Simulation summary

r²SCAN+rVV10 gives a selenium-for-sulfur substitution (Se_S) in MgSc3S (space group Pm-3m, no. 221) (25% Se) a DOS within ~0.4 eV of EF of 0.763 states/eV per atom.